- methyl-functionalized amorphous SiO₂ (model of SiOCH) with 2.8 Si-CH₃/nm² and 1.4 OH/nm², reaction O-[C3H9Si]* + Cu(dmap)2 → O-Cu(dmap)* + [C3H9Si]dmap (Cu(dmap)2 = bis(1-dimethylamino-2-propoxo)copper) at a full inhibitor layer of (dimethylamino)trimethylsilane (bound by SiMe3(NMe2) + H* → SiC3H9* + C2H7N; 0.7 per nm²), 1.45 nm² surface unit cell, gas-phase pressure of 10 Pa: transition-state theory on r²SCAN+rVV10 (remark: not checked against measurements; one patch of a glass that a learned potential made; the slab may have a lower form; with estimated vibrations) log10 of the net turnover frequency in s⁻¹ at 150 °C, neglecting competing reactions -11.1, log10 of the net turnover frequency in s⁻¹ at 250 °C, neglecting competing reactions -9.5, log10 of the net turnover frequency in s⁻¹ at 350 °C, neglecting competing reactions -8.4